{"formula": "GdB3O6", "sg": "R-3c", "xc": "HSE06, on the structure from r2SCAN", "ε_inf": 2.61}